1. InGa₂AlAs₄ (I-42m, #121): PBEsol Debye temperature from elastic constants 311.8 K
2. TaRhAl₂ (P4/mmm, #123): PBEsol Debye temperature from elastic constants 386.1 K
3. TiCuAl (I4mm, #107): PBEsol Debye temperature from elastic constants 486.2 K
4. AgAl (P6₃/mmc, #194): PBEsol Debye temperature from elastic constants 278.9 K
5. Hf₃TiB₈ (P6/mmm, #191): PET-OMAD-S (machine-learned potential) Debye temperature from elastic constants 720.6 K
6. AlBN₂ (R3m, #160): PBEsol Debye temperature from elastic constants 1069 K
7. hexagonal close-packed yttrium, at 4 GPa: PBEsol Debye temperature from elastic constants 249.6 K [observed: Y (α, P63/mmc) at ambient pressure: Debye temperature = 244.4 K (calorimetric, at 0 K)]
8. orthorhombic BaBr2 (Pnma): PBEsol Debye temperature from elastic constants 151.0 K
9. AlB₂As₃ (I-4m2, #119): PBEsol Debye temperature from elastic constants 525.1 K
10. SbAuPdSn (P3m1, #156): r2SCAN Debye temperature from elastic constants 200.9 K
11. SrAl₄ (Fmmm, #69): PBEsol Debye temperature from elastic constants 351.5 K
12. Cd2STe (R-3m): PBEsol Debye temperature from elastic constants 228.5 K
13. LiGa₂ (Fm-3m, #225), on the lattice of AuGa2: PBEsol Debye temperature from elastic constants 63.14 K
14. rock-salt LaS (Fm-3m): PBEsol Debye temperature from elastic constants 314.6 K [observed: Debye temperature = 276 K (NaCl type, calorimetric, from specific heat at helium temperatures)]
15. RuIrPtCu (P3m1, #156): PBEsol Debye temperature from elastic constants 357.7 K
16. L10 AuCu (P4/mmm): PBEsol Debye temperature from elastic constants 219.0 K
17. HfTaC₂ (P4/mmm, #123): r2SCAN Debye temperature from elastic constants 584.0 K
18. AlWCN (P3m1): PBEsol Debye temperature from elastic constants 420.1 K
19. lutetium niobate (LuNbO₄) (I4₁/amd, #141): PBEsol Debye temperature from elastic constants 336.4 K
20. CaCS₃ (R-3c, #167): PBEsol Debye temperature from elastic constants 276.2 K
21. B2 SrCd: r2SCAN Debye temperature from elastic constants 187.9 K
22. ZrHfCN (P4/mmm, #123): r2SCAN Debye temperature from elastic constants 631.2 K
23. TiNbCN (P4/mmm, #123): PBEsol Debye temperature from elastic constants 823.8 K
24. K₃AgCl₄ (Pm-3m, #221): PBE Debye temperature from elastic constants 210.2 K